Computed values

a (1 0 0)-oriented SnSi₂ surface (space group I4̄m2, No. 119) (slab thickness 8.2 Å, H-passivated) was studied in r2SCAN, where its nucleus-to-nucleus film thickness excluding hydrogen atoms equals 6.256 Å and its smallest separation between two non-hydrogen atoms equals 2.346 Å. The (11-20) surface of SnGe (space group P63mc) (8.6 Å film, hydrogen-capped) was studied in PBEsol, where its nucleus-to-nucleus film thickness excluding hydrogen atoms equals 6.387 Å and its smallest separation between two non-hydrogen atoms equals 2.621 Å.